Calculated properties

OH-terminated amorphous SiO2 (4.1 OH nm⁻²), reaction O-[C5H13O2Si]* + Hf(NMe2)4 → O-Hf(NMe2)3* + [C5H13O2Si]NMe2 (Hf(NMe2)4 = tetrakis(dimethylamido)hafnium) at a full inhibitor layer of trimethoxy(propyl)silane (bound by Si(nPr)(OMe)3 + H* → SiC5H13O2* + CH4O; 2.8 per nm²), less one molecule per cell,, 1.45 nm² surface unit cell | r²SCAN+rVV10 (remark: an unconfirmed saddle; one patch of a glass that a learned potential made; the slab has a lower form) | Bader net atomic charge of the reacting O at the saddle point: -1.62 e | Bader net atomic charge of the reacting Si at the saddle point: 3.15 e | Bader net atomic charge of the reacting Hf at the saddle point: 2.47 e | Bader net atomic charge of the reacting N at the saddle point: -1.48 e